α-quartz silica (P3$_{2}$21), substitutional Ga on the Si site, charge 0, spin 1/2, about C1 symmetry, nucleus: Ga with 4 O at 1.76 to 2.00 Å, part of the defect, 2.0 Å from the atom with the most spin / HSE06 (remark: HSE06, which gave the structure, may spread the hole too far) / C$_{Q}$(⁶⁹Ga): 65.3 MHz / EFG asymmetry parameter η: 0.10 / N↑ − N↓ in the atom's Voronoi cell: -0.007 electrons / spin-up minus spin-down s occupation in the atom's PAW sphere: -0.003 electrons / l = 1 component of the spin population in the atom's PAW sphere: -0.007 electrons / integrated d spin density inside the atomic PAW sphere: -0.001 electrons
a-Si$_{3}$N$_{4}$ with 4.3 NH$_{2}$/nm² and 4.3 NH/nm², reaction [C5HF6O2]* + Mo(CO)6 → [C5HF6O2]Mo(CO)5* + CO at a full inhibitor layer of hexafluoroacetylacetone (enol) (bound by Hhfac + NH2* → C5HO2F6* + NH3; 1.7 per nm²), less one molecule per cell,, 1.16 nm² surface unit cell / HSE06-D3(BJ)//r2SCAN+rVV10 (remark: not checked against measurements; its edge-sharing tetrahedra may be unusually reactive; one patch of a glass that a learned potential made; the slab has a lower form) / TS energy relative to separated reactants: 0.77 eV / activation barrier from the adsorbed state: 1.50 eV / energy of the adsorbed products relative to the separated reactants: 0.29 eV / reaction energy to the fully separated products, referenced to the separated reactants: 0.53 eV
gas-phase reaction Sc(OMe)3 → ScH(OMe)2 + HCHO / transition-state theory on PBE0-D3(BJ) (remark: not checked against measurements; the saddle lies below the separated products) / log10 of the high-pressure-limit unimolecular rate constant k∞ in s⁻¹ at 200 °C: -12.6 / log10 of the high-pressure-limit unimolecular rate constant k∞ in s⁻¹ at 300 °C: -7.3 / log10 of the high-pressure-limit unimolecular rate constant k∞ in s⁻¹ at 400 °C: -3.5
bare Ru(0001) following bromine adsorption, 11.9 × 10¹⁴ cm⁻² Br added, reaction Br(g) → Br(surface), surface unit cell of 0.76 nm² / RPBE//r2SCAN+rVV10 (remark: r2SCAN+rVV10 missed its lab check; a rebuilt layer, which a real surface needn't reach) / cumulative average reaction energy up to this coverage, starting from zero: -2.00 eV
Ru(dmbd)(CO) adsorbed on Al-terminated RuAl(100), dmbd: 2,3-dimethylbutadiene / r2SCAN+rVV10//rev-vdW-DF2 (remark: the same calculation in rev-vdW-DF2 missed its lab check) / reaction energy to form it from solid ruthenium and gaseous CH$_{4}$, H$_{2}$O and H$_{2}$: 5.78 eV
cubic carbon (Fd$\bar{3}$m), Mg substitutional, charge 0, spin 1, about C3v symmetry, nucleus: C with 4 C at 1.49 to 1.56 Å, 1.49 Å from the atom with the most spin, mean of 6 alike / PBEsol on HSE06 geometries (remark: not a gapped ground state in this method) / ¹³C Fermi contact term a: -4.64 MHz / dipolar ¹³C hyperfine coupling constant T (A∥ = a$_{iso}$ + 2T): 1.11 MHz / N↑ − N↓ in the atom's Voronoi cell: 0.013 electrons
gas-phase dissociative electron attachment e⁻ + SiCl2(NMe2)2 → SiCl(NMe2)2 + Cl⁻ / r2SCAN-D4//ωB97X-D3(BJ) (remark: not checked against measurements) / thermochemical reaction threshold ΔE(0 K): 1.20 eV
H-terminated 4H-SiC(000$\bar{1}$) (one H per surface C), surface Si atom (bonded to 4 C; 0.6 Å below the surface's top heavy atom; one of 12 alike) / r2SCAN ΔSCF on r2SCAN+rVV10 geometries / Si 2p3/2 XPS binding energy on the vacuum scale with single-line experimental calibration: 103.62 eV / E$_{B}$(Si 2p3/2) − E$_{B}$(substrate Si 2p3/2): 0.19 eV / initial-state contribution to the substrate-referenced silicon 2p3/2 binding-energy shift: -0.07 eV / relaxation contribution to the Si 2p3/2 chemical shift with respect to the substrate peak: 0.26 eV
rocksalt magnesium oxide, interstitial Na (Na$_\text{i}$) diffusion, path: the lowest for long-range travel, charge +1 / PBEsol (remark: a rival form or path lies close; not checked against measurements) / ΔV$_{m}$ (> 0 if the migration barrier rises under compression): 2.0 Å³ / strain derivative of the migration barrier for biaxial strain in the (001) plane (tensile positive), minimum over orientations: -311 meV/% / dE_m/dε for in-plane biaxial strain, (001) plane (ε > 0 in tension, max. over orientations): 115 meV/% / lowest (signed) strain coefficient of the migration energy among orientations, under uniaxial tension along [110]: -162 meV/% / upper limit over orientations of the slope of hopping barrier versus tensile strain, uniaxial loading along [110]: 54 meV/%
defect complex of Al_In and H near the interface of amorphous HfO$_{2}$ on amorphous In$_{3}$GaZn$_{2}$O$_{8}$, 3.3 Å into the a-In$_{3}$GaZn$_{2}$O$_{8}$ from interface 1 / r²SCAN (remark: one site in one model; shallow levels aren't counted) / charge state stable throughout the band gap of amorphous In$_{3}$GaZn$_{2}$O$_{8}$: 1 e
cubic rhodium (Fm$\bar{3}$m), Br substitutional / LAK + defect scattering theory / residual resistivity increase per at.% of defects, dilute limit: 4.28 μΩ cm per at.%
acid hydrolysis of the Si–N bond in the silicon nitride cluster model Si(NH$_{2}$)(OH)$_{2}$-NH$_{2}$ by H$_{3}$O⁺ in aqueous solution, 1 M etchant, 3 more waters treated explicitly, associative channel / LC-ωPBE-D3(BJ)/SMD//B3LYP-D4 (remark: this method missed its lab check; ωB97M-V's Si-N barriers are far below those from measured etch rates) / overall free-energy barrier ΔG‡ (25 °C, largest climb from the reactants or any earlier minimum): 35.9 kJ mol⁻¹ / common logarithm of the transition-state theory (TST) rate per bond per second in 1 molar etchant at 25 °C: 6.5
gas-phase reaction GeH3(NEt2) → GeH3(NHEt) + C2H4 / transition-state theory on ωB97M-V//PBE0-D3(BJ) (remark: not checked against measurements) / log10 of the high-pressure-limit unimolecular rate constant k∞ in s⁻¹ at 200 °C: -16.6 / log10 of the high-pressure-limit unimolecular rate constant k∞ in s⁻¹ at 300 °C: -11.3 / log10 of the high-pressure-limit unimolecular rate constant k∞ in s⁻¹ at 400 °C: -7.7
NiSi film grown by thermal ALD from successive Ni(CH$_{2}$CHCH$_{2}$)$_{2}$, Si$_{2}$Cl$_{6}$ and H$_{2}$ exposures, in that order, on Ni/Si-terminated NiSi(111), doses: 10 Pa for 2 s then 100 Pa for 10 s then 100 Pa for 10 s, with 5 s purges / a mean-field microkinetic model on RPBE//rev-vdW-DF2 (worse than guessing on published processes) (remark: this model missed its lab check; growth from the precursor alone may be false; the model has no sink for the precursor's carbon, so any that stays limits growth; self-limited growth, off the film's composition) / net growth per cycle of nickel at a deposition temperature of 300 °C: 3.4 atoms/nm² / net growth per cycle of silicon at a deposition temperature of 300 °C: 0.00 atoms/nm²
polar orthorhombic HfO$_{2}$ (space group 29) with cation-site Sc at 6.25% and compensating O vacancies on 1.56% of the O sublattice, no applied stress, Hf$_{30}$Sc$_{2}$O$_{63}$ quasirandom supercell (one configuration), homogeneous reversal via polar-spacer layer interchange / PBEsol (remark: not checked against measurements) / relative energy of the reversed state (initial state = 0, dopants not redistributed): 13.3 meV per formula unit / c-axis spontaneous polarization, half the polarization change on switching: 50.6 μC/cm2
SiH$_{2}$CH$_{3}$(ads) → SiHCH$_{3}$(ads) + H(ads) on Ni-terminated δ-Ni$_{2}$Si(100) (axes b < a < c) / r2SCAN+rVV10//rev-vdW-DF2 (remark: the same calculation in rev-vdW-DF2 missed its lab check; the top lies below the separated reactants or products) / transition-state energy relative to the adsorbed reactant: 0.39 eV